Calculated properties

crystal & symmetry & system & functional & result & experiment \\
\hline
CrNi6Sn & P4/mmm, tetragonal & +1% uniaxial strain along [001] & r²SCAN & density of states within about 0.2 eV of the Fermi energy 0.991 states/eV per atom; spin polarization P close to the Fermi level 49.62 %; maximum local spin moment 2.619 μB; strain energy 0.552 meV atom⁻¹; applied uniaxial stress (σ > 0 for tension) 1.398 GPa & - \\
PSiTi & P4/nmm, tetragonal & - & OFR2 & density of states within about 0.2 eV of the Fermi energy 0.351 states/eV per atom & - \\
FeGe2ScTa & C2/m, monoclinic & - & HSE & density of states within about 0.2 eV of the Fermi energy 0.181 states/eV per atom & - \\
CoPd3 & R-3m, rhombohedral & at 5 GPa & DFT-LDA & density of states within about 0.2 eV of the Fermi energy 1.089 states/eV per atom; average Fermi velocity 3.568 10⁵ m/s; spin polarization P close to the Fermi level -40.57 %; maximum local spin moment 1.964 μB; orbital magnetic moment μ_L of the most magnetic species 0.114 μB & CoPd3 (phase not stated) at ambient pressure: ordered moment 1.92 μB (for Co, neutron diffraction) \\